DFT results

formula  system  functional  remark  Bader net charge on the adsorbed molecule or its fragments [e]  Δφ upon adsorption [eV]
acetic acid on clean W(110)  molecular adsorbate, areal density 0.88 nm⁻²  r²SCAN+rVV10  at best metastable, as a reacted form is lower in r2SCAN+rVV10  -1.06  -0.65